Calculated properties

Within rev-vdW-DF2//r²SCAN+rVV10, the reaction O-H* + MoO2Cl2 → O-MoO2Cl* + HCl at a full inhibitor layer of bis(dimethylamino)dimethylsilane (bound by SiMe2(NMe2)2 + H* → SiC4H12N* + C2H7N; 1.7 per nm²) on a-HfO$_{2}$ with a surface OH coverage of 6.7 per nm² (1.19 nm² periodic slab model) (remark: not checked against measurements; a structure isn't fully relaxed; one patch of a glass that a learned potential made) is found to have a reaction energy (from the separated reactants to the adsorbed products) of -0.67 eV. Within optB88-vdW//r²SCAN+rVV10, the reaction [C4H9S]* + Hf(NO3)4 → NO3* + [C4H9S]Hf(NO3)3 at a full inhibitor layer of butanethiol (bound by BuSH → C4H9S* + ½ H2; 6.1 per nm²), less one molecule per cell, on clean tungsten (110) surface (1.48 nm² periodic slab model) (remark: not checked against measurements; other bonds change too; the reference layer relaxed to a lower form) is found to have a reaction energy (from the separated reactants to the separated products) of -4.95 eV.